Calculated properties

formula; space group; theory; formation energy per atom [eV/atom]; measured
LaTmCu2W4O16; P1; DFT-HSE06; -2.29; -
Ca5Al2Sb6; Pbam; HSE06+D3; -0.93; -
Cu7Si; #187; r2SCAN+rVV10; -0.05; -
CsNi2As2; #12; DFT-r2SCAN; -0.47; -
Ti5Cr; Cmmm; DFT-r2SCAN; 0.06; -
SrLa2SnO6; #148; DFT-HSE06; -2.83; -
Rb2InGe4As7; #8; r2SCAN+rVV10; -0.30; -
Sc3Rh2Ga9; Immm; DFT-r2SCAN; -0.67; -
Ca4Al6O12Se; #217; DFT-r2SCAN; -3.23; -
Ti2CoNi; #123; DFT-r2SCAN; -0.37; -
CsTmSiS4; #19; DFT-HSE06; -1.58; -
PbSe3; P21/m; optB86b-vdW; -0.19; -
Ag2HgSiTe4; #121; HSE06+D3; -0.11; -
rubidium fluorosilicate; #225; r2SCAN+rVV10; -3.46; formation enthalpy -2838 kJ/mol (single crystal, 298 K)
LaMgNi2Sn2; #164; DFT-r2SCAN; -0.50; -
CdZnTeSe; #160; r2SCAN+rVV10; -0.64; -
Mg3ZnS4; #121; DFT-r2SCAN; -1.48; -
half-Heusler DyPdBi; -; DFT-r2SCAN; -1.07; -
Ag2CdSiTe4; I-4; DFT-r2SCAN; -0.23; -
Tb18RuOs35Si36; C2; DFT-r2SCAN; -0.80; -
ZrWO5; #15; DFT-HSE06; -2.67; -
Ca6Ag2Al; #71; DFT-r2SCAN; -0.20; -
CuInGeSe4; I-4; r2SCAN+rVV10; -0.45; -
Tb2Pt9Ge3; #15; DFT-r2SCAN; -0.84; -
Li3AgZn; #160; DFT-r2SCAN; -0.16; -
Pt4Cu3; #166; r2SCAN+rVV10; -0.15; -
AgAuSe; #12; DFT-r2SCAN; -0.12; -
Lu24Cu23SbO72; #2; r2SCAN+U; -2.29; -
La2Cu2O5; #55; DFT-r2SCAN; -2.39; -
YIrSi3; #107; DFT-r2SCAN; -0.83; -
KTl(CN)4; I41/a; DFT-r2SCAN; 0.34; -
LaIrSb; Pnma; DFT-r2SCAN; -0.99; -